Q: What does WC give for LiTaTe₂ (P6₃/mmc)?
A: The mean atomic volume is 22.5 A^3/atom.

Task: estimate the hybrid DFT (HSE06) result for CsMg3ZnNAs2 (Pmm2).
Answer: ΔH_f -0.44 eV atom⁻¹

Task: estimate the DFT (r2SCAN) result for Ta₆CrOsRu₄ (Immm).
Answer: mean atomic volume 15.5 A^3/atom

Q: What does HSE03 give for InSiTe₃ (P3̄1m) (under +3% shear between [112̄0] and [11̄00])?
A: The calculated band gap E_g is 0.75 eV.

Task: estimate the DFT (r2SCAN) result for TiNbBi (P4/nmm).
Answer: DOS within ~0.2 eV of E_F 0.491 states/eV per atom

Q: What does DFT (PBEsol) give for ZrMn6GaPb5 (P-6m2) (remark: not the ground state)?
A: The net magnetic moment μ is 1.02 μB/atom.

Q: What does r2SCAN+D3(BJ) give for ordered Hf₀.₅Zr₀.₅Se₀.₅Te₂.₅ (Pm)?
A: The mean first-shell distance ⟨R⟩ for the Te site is 2.951 Å.

Q: What does hybrid DFT (HSE06) give for Ta4FeP (P4/mcc)?
A: The DOS within ~0.4 eV of E_F is 0.512 states/eV per atom.

Q: What does HSE12s give for Y4Sb3S (Pmm2)?
A: The calculated band gap E_g is 0.00 eV.

Q: What does MEAM (force field) give for MnFeNi6 (P4/mmm) (at 2 GPa)?
A: The mean atomic volume is 11.1 A^3/atom.

Q: What does DD-PBE0 give for CO2 (P21/c)?
A: The calculated band gap E_g is 9.86 eV.

Task: estimate the DFT (r2SCAN) result for Hf3ZrO8 (I-42m) (+2% biaxial strain in the (001) plane, other dimensions held) (remark: doubtful).
Answer: m_h* (harmonic average over directions) 1.476 m_0